Simulation summary

We ran B2GP-PLYP-D3(BJ)//ωB97X-D3(BJ) on gaseous GaH3 (name: gallium trihydride) and found that its first vertical ionization energy is 11.21 eV.

We ran CCSD(T)//ωB97X-D3(BJ) on the gas-phase EI fragmentation pathway BF₂I + e⁻ → BFI + F⁺ + 2e⁻ (remark: not checked against measurements) and found that its thermochemical onset at 0 K is 24.42 eV.

When the gas-phase EI fragmentation pathway PdBr₂ + e⁻ → PdBr + Br⁺ + 2e⁻ is calculated with ωB97M-V//ωB97X-D3(BJ) (remark: not checked against measurements), the thermochemical onset at 0 K is 13.28 eV.

We ran scalar-relativistic MP2 on an isolated O⁰–Sn⁰ atom pair (lowest electronic state found, head-on collision, vs. center-of-mass energy) (remark: not checked against measurements) and found that its classical turning point at 1 eV is 1.411 angstrom, its classical turning point at 3 eV is 1.374 angstrom, its classical turning point at 10 eV is 1.282 angstrom, its classical turning point at 30 eV is 1.136 angstrom, its classical turning point at 100 eV is 0.905 angstrom and its classical turning point at 300 eV is 0.678 angstrom.

When the elementary step CH₃Cl* + * → CH₃* + Cl* on Rh(211) is calculated with rev-vdW-DF2 (remark: not checked against measurements), the surface reaction energy ΔE, each adsorbate in its own cell is -1.55 eV.

We ran hybrid DFT (HSE06) on a Gd substitutional on C (Gd_C) in 4H-SiC (Wyckoff 2a site, 4-fold coordinated by Si, mean neighbour distance 1.89 Å) (remark: a further charge may be stable; not checked against measurements) and found that its minimum stable charge state is -1 e.

When a surface O atom (bonded to 2 Ti, and to Mo of the adsorbate; level with the adsorbate-free surface's top heavy atom) beside intact adsorbed MoO2Cl2 on clean (101) face of TiO₂ in the anatase structure (0.86 nm⁻² coverage) is calculated with r²SCAN ΔSCF on r²SCAN+rVV10 geometries (remark: its lab check passed, but had no case like this; partly dissociated, with a bond stretched by over 18%), the BE(O 1s) relative to E_vac of the surface prior to adsorption (single-line experimental calibration) is 536.24 eV, the O 1s binding energy shift relative to the substrate peak is 0.65 eV, the O 1s initial-state shift vs. the substrate line is 0.39 eV and the relaxation contribution to the O 1s chemical shift with respect to the substrate peak is 0.26 eV.

We ran RPBE on rescaled r²SCAN geometries on a Cl interstitial (Clᵢ) in Ta₂N (#162) (Cl at its most stable position, relative to Cl₂ gas) (remark: not checked against measurements; the lowest interstitial has a host atom off its site, which may take a high barrier to reach) and found that its solution energy E_sol excluding zero-point energy is 5.67 eV and its impurity solution energy after r2SCAN zero-point correction is 5.72 eV.